Calculated properties

[PBEsol] rhombohedral Sn2Pb3Ge5 [R3m]: N(EF) = 0.130 states/eV per atom
[PBEsol] monoclinic Cd6Se5Te [Cm], (010) in-plane biaxial strain of +0.75% (remark: doubtful: the gap is so narrow that the bands may be inverted): electron band mass = 0.05 m₀
[PBE] orthorhombic As2O3 [Pccn] (remark: doubtful: it includes the strain energy of another functional's geometry): formation enthalpy = -1.15 eV/atom [observed: As4O6 (monoclinic, P21/c): formation enthalpy = -1309.6 kJ/mol (298 K)]
[PBEsol] NbWTe3S, sheet, fixed NbWSe3S cell: WF = 4.72 eV
[PBEsol] hexagonal Co4TiGe [P-6m2]: volume = 11.4 Å³ per atom
[PBE] rhombohedral HgZnS2 [R3m]: Hill shear modulus = 21.39 GPa, modulus of elasticity (Hill average) = 57.11 GPa, second-order elastic constant C11 = 86.87 GPa, second-order elastic constant C12 = 40.24 GPa, second-order elastic constant C13 = 39.90 GPa
[PBEsol] galena (PbS) [Fm-3m], orthorhombic Pmmn starting cell: Hill shear modulus = 33.16 GPa, modulus of elasticity (Hill average) = 84.06 GPa, second-order elastic constant C11 = 148.9 GPa, second-order elastic constant C12 = 15.98 GPa, second-order elastic constant C44 = 19.96 GPa, ΔE relative to the B1 phase = -0.59 meV per atom [observed: shear modulus = 34.3 GPa (treated as isotropic solid), Young's modulus = 70.2 GPa (300 K, from measured sound speeds, ultrasonic pulse-echo), C11 = 127 GPa (galena, single crystal, 298 K), C12 = 29.8 GPa (galena, single crystal, 298 K), C44 = 25 GPa (single crystal)]
[PBEsol] monoclinic HfTaNbN3 [P2_1/m], under uniaxial strain of -1.6% in the [100] direction: d_max from Ta to its first coordination shell = 2.233 Å, average transverse strain = 0.488 %
[PET-OMat-S (machine-learned potential)] monoclinic Ni3PdGeSi3 [Pm]: volume = 13.3 Å³ per atom
[PW91] hexagonal NbMoN2 [P-6]: DOS near EF (about ±0.4 eV) = 0.559 states/eV per atom
[LDA+SOC] AsCu3 [Pm-3m] (remark: doubtful): N(EF) = 0.276 states/eV per atom, mean carrier speed at the Fermi energy = 9.544 10⁵ m/s
[MS2] La2TiFeO6 [R-3], +2% biaxial strain in the (0001) plane: net magnetization = 0.40 μB/atom
[MACE-MPA-0 (machine-learned potential)] trigonal Cu2InAlSe4 [P-3m1]: Hill shear modulus = 10.72 GPa, modulus of elasticity (Hill average) = 30.18 GPa, second-order elastic constant C11 = 66.11 GPa, second-order elastic constant C12 = 34.84 GPa, second-order elastic constant C13 = 36.07 GPa, second-order elastic constant C33 = 189.6 GPa
[PBEsol] hexagonal Cu2GaBSi2 [P-6m2]: DOS near EF (about ±0.2 eV) = 0.266 states/eV per atom
[PBEsol] hexagonal Li6CSe [P-6m2], fixed Li6CS cell: DOS near EF (about ±0.2 eV) = 0.107 states/eV per atom
[PBE] monoclinic NbWSi4 [C2/m], under uniaxial strain of +0.75% in the [010] direction: length of lattice vector a = 8.659 Å, unit-cell parameter b = 3.279 Å, c-axis lattice parameter = 6.497 Å, density = 7.551 g/cm3, avg. NN distance rNN = 2.655 Å, minimum first-shell distance around W = 2.651 Å
[PET-OMat-S (machine-learned potential)] tetragonal W4NbC5 [I4/mmm]: second-order elastic constant C44 = 48.66 GPa
[r²SCAN] monoclinic HfZr2N3 [Cm]: DOS near EF (about ±0.4 eV) = 0.245 states/eV per atom
[MACE-MPA-0 (machine-learned potential)] Ca3GaN3 [P4/mmm]: Hill shear modulus = 38.85 GPa, modulus of elasticity (Hill average) = 98.91 GPa, second-order elastic constant C11 = 144.9 GPa, second-order elastic constant C12 = 39.43 GPa, second-order elastic constant C13 = 43.29 GPa, second-order elastic constant C33 = 114.7 GPa
[SevenNet-0 (machine-learned potential)] orthorhombic HfSnGe2O8 [Cmmm]: frequency of the lowest Γ-point optical mode (negative values denote imaginary frequencies) = 97.67 cm-1
[LDA] monoclinic Be5CdO6 [Cm]: volume = 8.1 Å³ per atom
[PBEsol] monoclinic Ga3ScO6 [Cm], -3.6% equibiaxial strain in (001), other strain components zero: avg. NN distance rNN = 1.850 Å, minimum first-shell distance around Ga = 1.816 Å, d_max from Ga to its first coordination shell = 2.024 Å
[PBEsol] cubic Li2WO4 [Fd-3m]: density = 5.789 g/cm3, avg. NN distance rNN = 1.890 Å, length of lattice vector a = 8.437 Å, mean Li-site bond distance (CN = 6) = 2.127 Å
[HSE06@PBE] tetragonal Cs2ClBr [P4/mmm]: calculated electronic band gap = 5.55 eV